First-principles data

single Mg atom on free-standing ML 1H-WSe2 with one empty Se column; r2SCAN+rVV10 (remark: not checked against measurements); trans-sheet penetration energy barrier measured from the as-landed position 2.63 eV
methylated amorphous SiO2 (a model of SiOCH), with 2.8 Si-CH3 and 1.4 OH per nm², reaction O-H* + Ru(PhEt)(Et-chd) → O-Ru(PhEt)(Et-chd·H)* (Ru(PhEt)(Et-chd) = (1-ethyl-1,4-cyclohexadiene)(ethylbenzene)ruthenium) at a full inhibitor layer of acetic acid (bound by AcOH + OH* → C2H3O2* + H2O; 0.7 per nm²), 1.45 nm² cell; optB88-vdW//r2SCAN+rVV10 (remark: not checked against measurements; one patch of a glass that a learned potential made; the slab may have a lower form); E_TS relative to the separated reactants 0.73 eV; E_TS(inhibited) − E_TS(uninhibited), each at its best site 0.56 eV; ΔE_rxn (separated reactants → adsorbed products) -0.21 eV